Simulation summary

At the r2SCAN meta-GGA level, Ni2GaSeS2 (P1) shows a formation energy from the elements of -0.52 eV per atom.
According to r2SCAN meta-GGA, SrAu3Ge (P4/nmm) has a rigidity modulus of 23.3 GPa, a Young's modulus E of 63.8 GPa, a Poisson's ratio ν of 0.37, a calculated density of 11.3 g cm⁻³, a bulk modulus of elasticity of 77.3 GPa and a universal anisotropy index A^U of 1.2.